Calculated properties

With r2SCAN meta-GGA, we obtain for orthorhombic AgCu₂Y₂ [#65] an absorption cross section per unit volume of a small sphere in water from 400 to 700 nm of 29 μm²/μm³ and an absorption cross section per unit volume of a small sphere in water from 700 to 1350 nm of 4.6 μm²/μm³.
Calculations on tetragonal CoGa₂Ni₉ [#123] with r2SCAN meta-GGA yield an absorption cross section per unit volume of a small sphere in water from 400 to 700 nm of 15 μm²/μm³ and an absorption cross section per unit volume of a small sphere in water from 700 to 1350 nm of 3.0 μm²/μm³.
Calculations on rhombohedral AlMg₃Pd₃ [#166] with r2SCAN meta-GGA yield an absorption cross section per unit volume of a small sphere in water from 400 to 700 nm of 34 μm²/μm³ and an absorption cross section per unit volume of a small sphere in water from 700 to 1350 nm of 2.7 μm²/μm³.
With r2SCAN+rVV10, we obtain for monoclinic AgCuTe₃Y [#11] an absorption cross section per unit volume of a small sphere in water from 400 to 700 nm of 8.6 μm²/μm³ and an absorption cross section per unit volume of a small sphere in water from 700 to 1350 nm of 7.4 μm²/μm³.